Simulation summary

Within r2SCAN, MgCdAlIn3S8 (R3m) is found to have a formation energy from the elements of -1.00 eV/atom.
Within PBE, cubic Hf3ZrC4 (Pm-3m, #221) (remark: doubtful: it includes the strain energy of another functional's geometry) is found to have a formation energy from the elements of -0.96 eV/atom.